DFT results

According to r²SCAN, tetragonal MgFeRh2 (space group P4/mmm, no. 123) has an average net Bader charge per Mg atom of 1.60 e, an average net Bader charge per Fe atom of 0.60 e and an average net Bader charge per Rh atom of -1.10 e.

At the HSE level, 4M-yttrium fluoroselenide shows a theoretical Eg (direct) of 3.05 eV and a theoretical energy gap including spin-orbit interaction of 2.99 eV.

According to r²SCAN, monoclinic Ti3BiTe (space group P21/m, no. 11) has a shear modulus G of 36.3 GPa, a tensile modulus of 91.0 GPa, a ν of 0.25, a theoretical density of 7.34 g/cm³, a hydrostatic bulk modulus of 54.6 GPa and a universal elastic anisotropy index of 1.1.

At the r²SCAN level, orthorhombic Sc3Fe (space group Pnma, no. 62) shows a ρλ product along the least favorable axis of 72.0 ×10⁻¹⁶ Ω m².

At the r2SCAN+rVV10 level, orthorhombic Rb2AgSrCl5 (space group Cmc21, no. 36) shows an atomic volume of 29.2 Å^3/atom.

According to r2SCAN+U, rhombohedral Ni(SO4)2 (space group R3, no. 146) has a theoretical VBM–CBM gap of 0.41 eV.

According to r²SCAN, monoclinic Ca4Pt4Si3 (space group C2/c, no. 15) has a mean Ca Bader volume of 13.3 Å³, a mean Pt Bader volume of 28.2 Å³ and a mean Si Bader volume of 17.1 Å³.

At the HSE level, cubic Ba2NiRhO6 (space group Fm-3m, no. 225) shows a theoretical Eg (direct) of 1.24 eV.

At the r2SCAN+U level, orthorhombic Ni5O8 (space group Imm2, no. 44) shows a formation energy per atom of -0.85 eV/atom.

At the r2SCAN+rVV10 level, monoclinic YPu2I6 (space group C2/m, no. 12) shows an electronic DOS at the Fermi energy of 0.69 per eV per atom.

At the r²SCAN level, Ca2MgGe2O7 (space group P-421m) shows an elastic tensor component C11 of 113 GPa, an elastic tensor component C12 of 96.8 GPa, an elastic tensor component C13 of 48.2 GPa, an elastic tensor component C33 of 157 GPa, an elastic tensor component C44 of 8.1 GPa and an elastic tensor component C66 of 53.2 GPa.

According to r²SCAN, Nb5Se8 (space group P63/mmc) has an atomic volume of 21.4 Å^3/atom.

At the r²SCAN level, monoclinic TbMo2SbO9 (space group C2/c, no. 15) shows an average net Bader charge per Tb atom of 2.34 e, an average net Bader charge per Mo atom of 2.75 e, an average net Bader charge per Sb atom of 2.02 e and an average net Bader charge per O atom of -1.10 e.

At the r²SCAN level, monoclinic Ba5RhIn (space group C2/c, no. 15) shows a magnetic moment per atom of 0.00 μ_B/atom.

According to HSE, tetragonal SrNi2S3 (space group P41212, no. 92) has a theoretical VBM–CBM gap of 2.14 eV.

According to r²SCAN, monoclinic PbSn(PO4)2 (space group P21/c, no. 14) has a per-atom electron population of the occupied Pb(6s) states of 1.9, a centre of gravity of the occupied Pb 6s states with respect to the top of the valence band of -4.59 eV, a per-atom electron population of the occupied Pb(6p) states of 0.8, a centre of gravity of the occupied Pb 6p states with respect to the top of the valence band of -3.07 eV, a per-atom electron population of the occupied Sn(5s) states of 0.6 and a centre of gravity of the occupied Sn 5s states with respect to the top of the valence band of -8.10 eV.

According to r2SCAN+rVV10, Sb-121 Moessbauer spectrometry of orthorhombic AgPdSbTe3 (space group Pnma, no. 62) has a δ(Sb) relative to InSb of -4.25 mm/s, a Sb quadrupole coupling constant of -1.60 mm/s, an electric field gradient (EFG) Vzz at antimony nuclei of 3.65 ×10²¹ V/m² and a quadrupole asymmetry parameter for antimony of 0.18.

According to r2SCAN+U, RbNa2NpCl6 (space group R3) has an atomic volume of 29.9 Å^3/atom.

According to HSE, trigonal YCdIO6 (space group P-31c, no. 163) has a theoretical VBM–CBM gap of 3.41 eV.

According to r2SCAN+U, monoclinic Sr2CrNbO6 (space group C2/m, no. 12) has an electron band mass of 0.73 m_e.

At the r2SCAN+rVV10 level, orthorhombic NaYPaS4 (space group Imma, no. 74) shows a spontaneous magnetization of 0.061 T.

According to r2SCAN+rVV10 shifted to the HSE06 gap, cubic Cs2KGdAt6 (space group Fm-3m, no. 225) has a zero-frequency electronic refractive index of 1.87, an optical dielectric constant of 3.50, an index of refraction at 589 nm of 1.93, a constringence of 20, a threshold energy for direct absorption of 1 per micrometer of 3.70 eV and a theoretical blueshift of the absorption onset from the bandgap of 0.07 eV.

According to HSE, orthorhombic K2MgPb (space group Cmcm, no. 63) has a theoretical VBM–CBM gap of 0.00 eV.

At the r²SCAN level, tetragonal Ti2ZnAl (space group P4/mmm, no. 123) shows a spontaneous magnetization of 0.36 T and a spin polarization of the density of states at the Fermi level of 29 %.